First-principles data

At the HSE06 ΔSCF on r2SCAN+rVV10 geometries level, a Cl atom (in Cl3Ta; bonded to Ta; accepting an H bond from O; Cl-Ta 2.37 Å) of the adsorbed product of the step O-H* + O-TaCl4* → (O)2TaCl3* + HCl (earlier: TaCl5 binds at O-H and loses Cl as HCl) on amorphous SiO2 with 4.1 OH per nm² (coverage 0.69 per nm²) (remark: its lab check passed, but had no case like this; one small patch, and a learned potential made the glass; the surface is metastable, as it has a lower form; the product may have lower forms) shows a core-level Cl 2p3/2 binding energy (from the vacuum level of the adsorbate-free surface, calibrated to one measured line) of 204.92 eV.
At the r2SCAN on PBEsol geometries level, Nb_Mo at the 1/2⟨111⟩ edge dislocation in molybdenum in Im-3m (Burgers vector 1/2⟨111⟩, line along ⟨112⟩, glide plane (110), one defect per 7.7 Å of line) (remark: this method missed its lab check in other metals) shows a binding energy to the dislocation (positive if they attract) of 0.34 eV.
According to ωB97M-V//ωB97X-D3(BJ), the gas-phase dissociative ionization e⁻ + InH(OtBu) → In(OtBu) + H⁺ + 2 e⁻ (remark: not checked against measurements) has a thermochemical threshold energy at 0 K of 14.37 eV.
According to RPBE on rescaled r2SCAN geometries, a free-standing 0.45 nm diameter [110] nanowire of Nb in Im-3m (4 atoms per repeat) (remark: not checked against measurements; run without spin, though it may be magnetic) has an excess energy over the bulk crystal (0 K) of 2.292 eV/atom and an excess energy per nominal surface area (0 K) of 2.21 J/m².
At the LAK on r2SCAN geometries level, an O atom (neighbours Zn at 1.87 Å (which has 4 O), Zn at 2.01 Å (4 O), Zn at 2.07 Å (6 O), In at 2.14 Å (6 O); 2.59 Å from the defect) at interstitial H (charge 0; as H on metal; nearest metals Zn at 1.9 Å, In at 2.7 Å, Ga at 2.9 Å, Ga at 3.2 Å and In at 3.2 Å) in amorphous InGaZnO4 (a-InGaZnO4) (remark: a learned potential made the glass; the structure isn't a minimum in HSE06; this form is never the stable one in HSE06) shows a net s spin on the atom (in its PAW sphere) of 0.002 electrons and a net p spin on the atom (in its PAW sphere) of 0.045 electrons.
According to rev-vdW-DF2, the elementary step SiH2* + * → SiH* + H* on Ru(0001) (remark: this method missed its lab check) has an activation barrier from the adsorbed reactant of 0.01 eV.
At the r2SCAN+rVV10 level, the reaction Si-H + H2O → Si-OH + H2 of one molecule with one Si-H bond in hydrogenated amorphous silicon-carbon alloy (a-SiC:H) with 42 at.% H (model composition Si40C44H60) (at one 1.48 Å bond picked as typical, with the attacked Si bonded to H at 1.48, C at 1.87, C at 1.89 and C at 1.90 Å, and the leaving H to 1 Si, with the molecule beside it, before it reacts) (remark: the glass is a bond-switching model) shows a Bader charge of the attacked Si of 2.72 e, a Bader charge of the leaving H of -0.67 e, a Bader charge of the molecule's O of -1.26 e and a Bader charge of the transferred H of 0.62 e.
According to ωB97M-V//ωB97X-D3(BJ), the gas-phase dissociation SeMe(SH)⁺ → SeMe + SH⁺ (remark: not checked against measurements) has a dissociation energy at 0 K of 4.50 eV.
At the RPBE on rescaled r2SCAN geometries level, a suspended (110)-oriented film, 0.68 nm in thickness, of iridium in Fm-3m (5 atomic layers, with 9.5 H atoms/nm² adsorbed in an ordered layer on the top face) (remark: functionals differ widely on its moments) shows a density of states at the Fermi level (per atom of the conductor) of 1.73 states/(eV atom).
According to PBEsol + Landauer transport, the fcc Cu(111) / CsCl-type RuAl(110) junction (listed from the bottom up, matched at 18:8 surface cells, strained by up to 1.3%, close-packed rows parallel) (remark: the same calculation in r2SCAN missed its lab check on sharp joins of pure metals; an idealized interface; its magnetic state is unsure) has a specific resistance of 1.00 fΩ m², a mean electron reflection probability (incident from the lower Cu) of 50.7 %, a mean electron reflection probability (incident from the upper RuAl) of 59.7 % and a Landauer conductance per area of 0.5497 ×10¹⁵ S/m².
At the HSE06 on r2SCAN+rVV10 geometries level, P21/c HfO2 (clamped to the polar phase's (001) plane at +3% biaxial strain, in its own lowest orientation) (remark: not checked against measurements) shows an energy relative to the polar Pca21 film of -127.8 meV per formula unit.
According to r2SCAN+rVV10, the reaction Si-H* + Mo(MeCp)(CO)2(NO) → Si-Mo(CO)2(NO)* + MeCpH (Mo(MeCp)(CO)2(NO) = dicarbonyl(methylcyclopentadienyl)(nitrosyl)molybdenum) on 2×1-reconstructed Si(100) with both atoms of each dimer terminated by one H apiece (1.18 nm² cell) has a length of the new Mo-Si bond in the product of 2.59 Å.
At the DFT-PBEsol level, WC in P-6m2 (WC-type structure) shows a lattice constant a of 2.899 Å and a lattice constant c of 2.828 Å. When it is measured, a = 2.9, c = 2.83 Å (hexagonal).
At the r2SCAN+rVV10//rev-vdW-DF2 level, the reaction Al(CH3CH(CH2)CH3)2(iPr-amd)* → Al(CH3CH(CH2)CH3)2* + iPr-amd* on Al/Co-terminated CoAl(110) (iPr-amd: N,N'-diisopropylacetamidinate) (remark: this method puts whole depositions too far uphill; the slab's lower magnetic state isn't used) shows a reaction energy (each species adsorbed separately) of -0.72 eV.
At the HSE06 on r2SCAN geometries level, an O atom (bonded to 1 Ga and 3 Zn; 3.28 Å from the defect) at interstitial H (charge -1; as H on metal; nearest metals Zn at 1.5 Å, In at 2.0 Å, In at 3.3 Å, Zn at 3.6 Å and In at 3.7 Å) in amorphous multicomponent oxide with In, Ga and Zn cations in a mole ratio of 1:1:2 (remark: such values missed their lab check; a learned potential made the glass; usually not the lowest form at this charge; includes a lasting rearrangement of the glass) shows a quadrupole coupling C_Q of ¹⁷O of 1.75 MHz.
According to PBEsol on HSE06 geometries, the Cu_Zr defect in monoclinic zirconium(IV) oxide in P21/c (charge -2, spin 1/2, about C1 symmetry, nucleus: O with 1 Cu at 2.10 Å and 3 Zr at 2.14 to 2.26 Å, 2.1 Å from the atom with the most spin) has an isotropic ¹⁷O hyperfine coupling a of -41.9 MHz, an axial ¹⁷O hyperfine coupling b (A∥ = a + 2b) of -15.7 MHz, a quadrupole coupling eQVzz/h of ¹⁷O of -2.06 MHz and a net spin on the atom (in its Voronoi cell) of 0.097 electrons.